First-principles data

- a-Al2O3 (7.2 OH/nm²), reaction [C4H9O3P]H* + MoOCl4 → [C4H9O3P]MoOCl3* + HCl at a full inhibitor layer of butylphosphonic acid (bound by BuPO3H2 + OH* → PC4H10O3* + H2O; 5.4 per nm²), 1.11 nm² cell, gas at 10 Pa: transition-state theory on r2SCAN+rVV10 (remark: not checked against measurements; a chelated product may be lower; from a constrained structure, not a true saddle; one patch of a glass that a learned potential made; other bonds change too; the reference layer relaxed to a lower form; the slab has a lower form; the true top may be higher; with estimated vibrations) log10 of the net rate per site in s⁻¹ at 250 °C, ignoring competing reactions -8.5, log10 of the net rate per site in s⁻¹ at 400 °C, ignoring competing reactions -6.7, log10 of the net rate per site in s⁻¹ at 550 °C, ignoring competing reactions -5.6
- a-SiO2 (4.1 OH/nm²), reaction O-H* + TaCl5 → O-TaCl4* + HCl at a full inhibitor layer of (dimethylamino)trimethylsilane (bound by SiMe3(NMe2) + H* → SiC3H9* + C2H7N; 2.8 per nm²), 1.45 nm² cell, gas at 10 Pa: transition-state theory on HSE06-D3(BJ)//r2SCAN+rVV10 (remark: not checked against measurements; one patch of a glass that a learned potential made; the slab has a lower form; with estimated vibrations) log10 of the net rate per site in s⁻¹ at 250 °C, ignoring competing reactions -14.4, log10 of the net rate per site in s⁻¹ at 400 °C, ignoring competing reactions -10.9, log10 of the net rate per site in s⁻¹ at 550 °C, ignoring competing reactions -8.6
- Si(100)-(2×1), with one Cl on each dimer atom, reaction Cl* + Si2H6 → SiH3* + SiH3Cl, 1.18 nm² cell, gas at 10 Pa: transition-state theory on optB88-vdW//r2SCAN+rVV10 (remark: r2SCAN+rVV10 missed its lab check on sticking probabilities; a higher saddle may lie on the way; a lower, reacted state exists; the saddle covers only part of the step; with estimated vibrations) log10 of the net rate per site in s⁻¹ at 150 °C, ignoring competing reactions -23.9, log10 of the net rate per site in s⁻¹ at 250 °C, ignoring competing reactions -19.2, log10 of the net rate per site in s⁻¹ at 350 °C, ignoring competing reactions -16.0, log10 of the net rate per site in s⁻¹ at 450 °C, ignoring competing reactions -13.7
- clean TiN(100), reaction RuO4 → RuO3* + O* at a full inhibitor layer of CF3COOH (bound by CF3COOH → C2O2F3* + ½ H2; 5.6 per nm²), 1.78 nm² cell, gas at 10 Pa: transition-state theory on optB88-vdW//r2SCAN+rVV10 (remark: not checked against measurements; from a constrained structure, not a true saddle; its electronic state is in doubt; other bonds change too; the inhibitors move aside, over an unknown barrier; the product can fall back, so it assumes a further step that takes 1 s; the top may be a constrained point on the way into the layer; with estimated vibrations) log10 of the net rate per site in s⁻¹ at 150 °C, ignoring competing reactions -22.6, log10 of the net rate per site in s⁻¹ at 250 °C, ignoring competing reactions -18.3, log10 of the net rate per site in s⁻¹ at 350 °C, ignoring competing reactions -16.7
- clean Pt(111) surface, reaction Hf(OtBu)4 → Hf(OtBu)3* + OtBu* (Hf(OtBu)4 = tetrakis(tert-butoxo)hafnium), 1.67 nm² cell, gas at 10 Pa: transition-state theory on rev-vdW-DF2//r2SCAN+rVV10 (remark: this method missed its lab check on sticking probabilities; its electronic state is in doubt; the product can fall back, so it assumes a further step that takes 1 s; the saddle may be that of another motion; with estimated vibrations) log10 of the net rate per site in s⁻¹ at 150 °C, ignoring competing reactions 0.0, log10 of the net rate per site in s⁻¹ at 250 °C, ignoring competing reactions -0.2, log10 of the net rate per site in s⁻¹ at 350 °C, ignoring competing reactions -2.6, log10 of the net rate per site in s⁻¹ at 450 °C, ignoring competing reactions -4.8
- a-Si3N4 with 4.3 NH2/nm² and 4.3 NH/nm², reaction [C11H19O2]* + Ru(EtCp)2 → EtCp* + [C11H19O2]Ru(EtCp) (Ru(EtCp)2 = bis(ethylcyclopentadienyl)ruthenium) at a full inhibitor layer of 2,2,6,6-tetramethyl-3,5-heptanedione (enol) (bound by Hthd + NH2* → C11H19O2* + NH3; 1.7 per nm²), less one molecule per cell,, 1.16 nm² cell, gas at 10 Pa: transition-state theory on ωB97M-V//r2SCAN+rVV10 (remark: not checked against measurements; crowded by its periodic images; from a constrained structure, not a true saddle; its edge-sharing tetrahedra may be unusually reactive; one patch of a glass that a learned potential made; the final products' energy is unknown; the reference layer relaxed to a lower form; the slab has a lower form; with estimated vibrations) log10 of the net rate per site in s⁻¹ at 150 °C, ignoring competing reactions -79.6, log10 of the net rate per site in s⁻¹ at 250 °C, ignoring competing reactions -64.6, log10 of the net rate per site in s⁻¹ at 350 °C, ignoring competing reactions -54.5
- amorphous HfO2 with 6.7 OH per nm², reaction [C6H6N]* + Hf(MeCp)2Me(OMe) → Me* + [C6H6N]Hf(MeCp)2(OMe) (Hf(MeCp)2Me(OMe) = methoxo(methyl)bis(methylcyclopentadienyl)hafnium) at a full inhibitor layer of aniline (bound by aniline + OH* → C6H6N* + H2O; 4.2 per nm²), 1.19 nm² cell, gas at 10 Pa: transition-state theory on r2SCAN+rVV10 (remark: not checked against measurements; a higher saddle may lie on the way; from a constrained structure, not a true saddle; one patch of a glass that a learned potential made; with estimated vibrations) log10 of the net rate per site in s⁻¹ at 150 °C, ignoring competing reactions -26.6, log10 of the net rate per site in s⁻¹ at 250 °C, ignoring competing reactions -22.3, log10 of the net rate per site in s⁻¹ at 350 °C, ignoring competing reactions -19.4
- a-Ta2O5 (4.7 OH/nm²), reaction O-H* + Mo(C6H6)2 → O-Mo(C6H6)(C6H6·H)*, 1.27 nm² cell, gas at 10 Pa: transition-state theory on HSE06-D3(BJ)//r2SCAN+rVV10 (remark: r2SCAN+rVV10 missed its lab check on sticking probabilities; a lower path may exist; a structure isn't fully relaxed; one patch of a glass that a learned potential made; the product can fall back, so it assumes a further step that takes 1 s; the slab has a lower form) log10 of the net rate per site in s⁻¹ at 150 °C, ignoring competing reactions -3.4, log10 of the net rate per site in s⁻¹ at 250 °C, ignoring competing reactions -3.6, log10 of the net rate per site in s⁻¹ at 350 °C, ignoring competing reactions -5.2, log10 of the net rate per site in s⁻¹ at 450 °C, ignoring competing reactions -6.4
- wurtzite CoO(0001) with 5.7 bridging OH per nm² (a model of cobalt's native oxide), reaction Ru(EtCp)2 → C14H17Ru* + H* (by C-H scission, and then H2O leaves to the gas; Ru(EtCp)2 = bis(ethylcyclopentadienyl)ruthenium) at a full inhibitor layer of aniline (bound by aniline + OH* → C6H6N* + H2O; 3.6 per nm²), less one molecule per cell,, 1.40 nm² cell, gas at 10 Pa: transition-state theory on r2SCAN+rVV10 (remark: not checked against measurements; an unconfirmed saddle; other bonds change too; the reference layer relaxed to a lower form; with estimated vibrations) log10 of the net rate per site in s⁻¹ at 150 °C, ignoring competing reactions -20.4, log10 of the net rate per site in s⁻¹ at 250 °C, ignoring competing reactions -16.0, log10 of the net rate per site in s⁻¹ at 350 °C, ignoring competing reactions -12.9
- clean Ru(0001) surface, reaction [C2H3O2]* + Ru(dmbd)(CO)3 → [C2H3O2]Ru(dmbd)(CO)2* + CO (Ru(dmbd)(CO)3 = tricarbonyl(2,3-dimethylbutadiene)ruthenium) at a full inhibitor layer of acetic acid (bound by AcOH → C2H3O2* + ½ H2; 7.6 per nm²), 1.57 nm² cell, gas at 10 Pa: transition-state theory on r2SCAN+rVV10 (remark: not checked against measurements; an unconfirmed saddle; with estimated vibrations) log10 of the net rate per site in s⁻¹ at 150 °C, ignoring competing reactions -26.6, log10 of the net rate per site in s⁻¹ at 250 °C, ignoring competing reactions -22.1, log10 of the net rate per site in s⁻¹ at 350 °C, ignoring competing reactions -19.0
- clean W(110) surface, reaction [C6H5N]H* + Hf(MeCp)2Me(OMe) → [C6H5N]Hf(MeCp)2(OMe)* + CH4 (Hf(MeCp)2Me(OMe) = methoxo(methyl)bis(methylcyclopentadienyl)hafnium) at a full inhibitor layer of aniline (bound by aniline → C6H6N* + ½ H2; 2.0 per nm²), 1.48 nm² cell, gas at 10 Pa: transition-state theory on rev-vdW-DF2//r2SCAN+rVV10 (remark: not checked against measurements; a spectator ligand has slipped on or left its metal; with estimated vibrations) log10 of the net rate per site in s⁻¹ at 150 °C, ignoring competing reactions -7.6, log10 of the net rate per site in s⁻¹ at 250 °C, ignoring competing reactions -7.0, log10 of the net rate per site in s⁻¹ at 350 °C, ignoring competing reactions -6.5
- a-InGaZnO4 (6.9 OH/nm²), reaction [C4H9S]* + Ru(EtCp)2 → EtCp* + [C4H9S]Ru(EtCp) (Ru(EtCp)2 = bis(ethylcyclopentadienyl)ruthenium) at a full inhibitor layer of butanethiol (bound by BuSH + OH* → C4H9S* + H2O; 5.2 per nm²), 1.16 nm² cell, gas at 10 Pa: transition-state theory on r2SCAN+rVV10 (remark: not checked against measurements; from a constrained structure, not a true saddle; one patch of a glass that a learned potential made; the final products' energy is unknown; the slab has a lower form; with estimated vibrations) log10 of the net rate per site in s⁻¹ at 150 °C, ignoring competing reactions -35.2, log10 of the net rate per site in s⁻¹ at 250 °C, ignoring competing reactions -28.8, log10 of the net rate per site in s⁻¹ at 350 °C, ignoring competing reactions -24.4
- clean Mo(110) surface, reaction MoO2(acac)2 → C10H13MoO6* + H* (by C-H scission; MoO2(acac)2 = bis(acetylacetonato)dioxomolybdenum) at a full inhibitor layer of butanethiol (bound by BuSH → C4H9S* + ½ H2; 5.9 per nm²), 1.54 nm² cell, gas at 10 Pa: transition-state theory on optB88-vdW//r2SCAN+rVV10 (remark: not checked against measurements; from a constrained structure, not a true saddle; the final products' energy is unknown; the inhibitors move aside, over an unknown barrier; with estimated vibrations) log10 of the net rate per site in s⁻¹ at 150 °C, ignoring competing reactions -55.0, log10 of the net rate per site in s⁻¹ at 250 °C, ignoring competing reactions -45.5, log10 of the net rate per site in s⁻¹ at 350 °C, ignoring competing reactions -39.1
- amorphous Si2N2O functionalized with NH2 at 1.7/nm², OH at 3.4/nm² and NH at 3.4/nm², reaction O-H* + RuO4 → O-RuO3(OH)*, 1.18 nm² cell, gas at 10 Pa: transition-state theory on r2SCAN+rVV10 (remark: this method missed its lab check on sticking probabilities; an electron probably moves on adsorption; its edge-sharing tetrahedra may be unusually reactive; one patch of a glass that a learned potential made; the product can fall back, so it assumes a further step that takes 1 s; the slab has a lower form) log10 of the net rate per site in s⁻¹ at 150 °C, ignoring competing reactions -15.2, log10 of the net rate per site in s⁻¹ at 250 °C, ignoring competing reactions -14.8, log10 of the net rate per site in s⁻¹ at 350 °C, ignoring competing reactions -14.5, log10 of the net rate per site in s⁻¹ at 450 °C, ignoring competing reactions -14.3
- clean Cu(111) surface, reaction HfCp(NMe2)3 → Hf(C5H5)(NMe2)2* + NMe2* (HfCp(NMe2)3 = (cyclopentadienyl)tris(dimethylamido)hafnium) at a full inhibitor layer of hexanethiol (bound by HexSH → C6H13S* + ½ H2; 6.1 per nm²), 1.48 nm² cell, gas at 10 Pa: transition-state theory on rev-vdW-DF2//r2SCAN+rVV10 (remark: not checked against measurements; a surface atom is drawn up, over an unknown barrier; from a constrained structure, not a true saddle; its electronic state is in doubt; the final products' energy is unknown; with estimated vibrations) log10 of the net rate per site in s⁻¹ at 150 °C, ignoring competing reactions -47.6, log10 of the net rate per site in s⁻¹ at 250 °C, ignoring competing reactions -39.6, log10 of the net rate per site in s⁻¹ at 350 °C, ignoring competing reactions -34.1
- a-TiO2 (4.1 OH/nm²), reaction O-H* + Ru(EtCp)2 → O-Ru(EtCp)* + EtCpH (Ru(EtCp)2 = bis(ethylcyclopentadienyl)ruthenium) at a full inhibitor layer of pyridine (bound by pyridine + H* → C5H6N*; 1.4 per nm²), 1.46 nm² cell, gas at 10 Pa: transition-state theory on optB88-vdW//r2SCAN+rVV10 (remark: not checked against measurements; one patch of a glass that a learned potential made; the reference layer relaxed to a lower form; with estimated vibrations) log10 of the net rate per site in s⁻¹ at 150 °C, ignoring competing reactions -14.1, log10 of the net rate per site in s⁻¹ at 250 °C, ignoring competing reactions -11.7, log10 of the net rate per site in s⁻¹ at 350 °C, ignoring competing reactions -10.1
- clean TiC(100), reaction MoF6 → MoF4* + F* + F* (in which further bonds part too), 1.21 nm² cell, gas at 10 Pa: transition-state theory on r2SCAN+rVV10 (remark: this method missed its lab check on sticking probabilities; a lower path may exist; other bonds change too; the saddle covers only part of the step; the saddle may be that of another motion) log10 of the net rate per site in s⁻¹ at 150 °C, ignoring competing reactions 4.2, log10 of the net rate per site in s⁻¹ at 250 °C, ignoring competing reactions 4.2, log10 of the net rate per site in s⁻¹ at 350 °C, ignoring competing reactions 4.2, log10 of the net rate per site in s⁻¹ at 450 °C, ignoring competing reactions 4.1
- hydroxylated monoclinic ZrO2(-111), with 4.5 bridging OH per nm², reaction O-H* + MoCl5 → O-MoCl4* + HCl, 1.33 nm² cell, gas at 10 Pa: transition-state theory on rev-vdW-DF2//r2SCAN+rVV10 (remark: this method missed its lab check on sticking probabilities; a lower path may exist; includes a rearrangement of the surface; with estimated vibrations) log10 of the net rate per site in s⁻¹ at 150 °C, ignoring competing reactions 0.2, log10 of the net rate per site in s⁻¹ at 250 °C, ignoring competing reactions 2.6, log10 of the net rate per site in s⁻¹ at 350 °C, ignoring competing reactions 3.9, log10 of the net rate per site in s⁻¹ at 450 °C, ignoring competing reactions 4.1